With DFT (PBEsol), we obtain for an orthorhombic CoSiZr(100) slab [Pnma] (9.6 Å film) a surface energy σ of 2.5 J/m².

With PET-OMat-S (machine-learned potential), we obtain for a hexagonal BiInNi3(11-20) slab [P-6m2] (6.4 Å film) a surface energy σ of 0.8 J/m².

With SevenNet-0 (machine-learned potential), we obtain for the (11-20) surface of In2Ga2N3As [P3m1] (5.3 Å film) a surface energy σ of 0.6 J/m².

Calculations on an orthorhombic Pd2SbSr(100) slab [Pnma] (7.8 Å film) with DFT (PBEsol) yield a surface energy σ of 1.1 J/m².

Calculations on a monoclinic AgBi2F8(110) slab [C2/m] (7.0 Å film) with HSE06 hybrid DFT (remark: doubtful: it includes the strain energy of another functional's geometry) yield a surface energy σ of 0.2 J/m².

Calculations on a tetragonal Mo3Ta2(110) slab [P4/mmm] (4.5 Å film) with HSE06 hybrid DFT (remark: doubtful: it includes the strain energy of another functional's geometry) yield a surface energy σ of 3.1 J/m².

Calculations on the (110) surface of Ba8ZnGa2 [C2/m] (11.0 Å film) with HSE06 hybrid DFT (remark: doubtful: it includes the strain energy of another functional's geometry) yield a surface energy σ of 0.4 J/m².

Calculations on a ReB2-type B2Ru(11-20) slab (8.7 Å film) with DFT-LDA (remark: doubtful: it includes the strain energy of another functional's geometry) yield a surface energy σ of 3.1 J/m².

With PET-OMat-S (machine-learned potential), we obtain for a monoclinic BCs3P2(110) slab [C2/c] (6.6 Å film) a surface energy σ of 0.1 J/m².

With r2SCAN+rVV10, we obtain for a tetragonal Nb5VW4(101) slab [P4/mmm] (12.5 Å film) a surface energy σ of 3.6 J/m².

Calculations on the (110) surface of Pd5Zn4Al [P4/mmm] (8.8 Å film) with HSE06 hybrid DFT (remark: doubtful: it includes the strain energy of another functional's geometry) yield a surface energy σ of 1.2 J/m².

Calculations on a rhombohedral Co4Ir3Rh(11-20) slab [R3m] (4.0 Å film) with r2SCAN meta-GGA (remark: doubtful) yield a surface energy σ of 2.6 J/m².

With DFT (PBEsol), we obtain for the (110) surface of ScNi2Al [Fm-3m] (6.3 Å film) a surface energy σ of 1.7 J/m².

With DFT (PBEsol), we obtain for a monoclinic Nb2S(100) slab [C2/m] (20.4 Å film) a surface energy σ of 1.2 J/m².

Calculations on a monoclinic Te3TiZr(010) slab [P21/m] (3.8 Å film) with DFT-LDA (remark: doubtful: it includes the strain energy of another functional's geometry) yield a surface energy σ of 0.7 J/m².

Calculations on a rhombohedral GaNTi6(11-20) slab [R-3] (11.5 Å film) with PET-MAD-S 1.6 (machine-learned potential) yield a surface energy σ of 2.3 J/m².

With HSE12, we obtain for a hexagonal Al3PtSi2Y3(10-10) slab [P-62m] (11.8 Å film) (remark: doubtful: it includes the strain energy of another functional's geometry) a surface energy σ of 1.2 J/m².

Calculations on the (001) surface of CuTa2O6 [P-1] (17.8 Å film) with DFT (PBEsol) (remark: not the ground state) yield a surface energy σ of 1.4 J/m².

Calculations on a tetragonal Ag4Au5(100) slab [I4/mmm] (8.6 Å film) with r2SCAN meta-GGA yield a surface energy σ of 1.1 J/m².

With r2SCAN meta-GGA, we obtain for the (11-20) surface of Mg2B [P-3m1] (7.8 Å film) a surface energy σ of 1.2 J/m².

Calculations on the (010) surface of PdAuBi4 [P21/c] (6.8 Å film) with r2SCAN+SOC (remark: doubtful: it includes the strain energy of another functional's geometry) yield a surface energy σ of 0.4 J/m².

With r2SCAN+SOC, we obtain for a rhombohedral LaS2Y(11-20) slab [R-3m] (3.9 Å film) (remark: doubtful: it includes the strain energy of another functional's geometry) a surface energy σ of 1.1 J/m².

Calculations on a monoclinic GaNi8Pt2(001) slab [C2/m] (10.9 Å film) with HSEsol (remark: doubtful: it includes the strain energy of another functional's geometry) yield a surface energy σ of 2.1 J/m².

Calculations on the (10-10) surface of ZrNi3Zn2 [P-3m1] (10.8 Å film) with HSEsol (remark: doubtful: it includes the strain energy of another functional's geometry) yield a surface energy σ of 2.1 J/m².

Calculations on a monoclinic NNi2Ti6(100) slab [C2/m] (15.1 Å film) with HISS (remark: doubtful: it includes the strain energy of another functional's geometry) yield a surface energy σ of 2.6 J/m².

Calculations on a tetragonal CoNi2Pd(110) slab [P4/mmm] (7.3 Å film) with HSE12s (remark: doubtful: it includes the strain energy of another functional's geometry) yield a surface energy σ of 0.9 J/m².

With DFT (PBEsol), we obtain for a tetragonal In2OSc4(001) slab [I4/mmm] (22.6 Å film) a surface energy σ of 0.8 J/m².

With PET-MAD-S 1.6+D3(BJ) (machine-learned potential), we obtain for the (10-10) surface of Fr2ThI6 [P-3m1] (14.5 Å film) a surface energy σ of 0.2 J/m².

Calculations on a monoclinic In3PSb2(010) slab [Cm] (13.4 Å film) with optPBE-vdW (remark: doubtful: it includes the strain energy of another functional's geometry) yield a surface energy σ of 0.5 J/m².

Calculations on a monoclinic BaFS(100) slab [C2/m] (5.9 Å film) with DFT (PBEsol) yield a surface energy σ of 0.6 J/m².

Calculations on a trigonal CNbTa(11-20) slab [P3m1] (7.8 Å film) with optB86b-vdW (remark: doubtful: it includes the strain energy of another functional's geometry) yield a surface energy σ of 3.6 J/m².

Calculations on an orthorhombic Mo3Nb2Ta(010) slab [Amm2] (8.0 Å film) with MS-B86bl (remark: doubtful: it includes the strain energy of another functional's geometry) yield a surface energy σ of 3.2 J/m².